DFT results

- amorphous InGaZnO4, O atom (bonded to 1 In and 3 Zn; 3.41 Å from the defect) at an O vacancy holding two H (charge +2; as one H on metal and a hydroxyl; the missing O was bonded to 2 In, 1 Ga and 1 Zn; nearest metals In at 2.0 Å, Zn at 2.1 Å, Ga at 2.3 Å, In at 2.8 Å and Zn at 3.2 Å): HSE06 on r²SCAN geometries (remark: such values missed their lab check; a learned potential made the glass) C_Q(¹⁷O) 3.86 MHz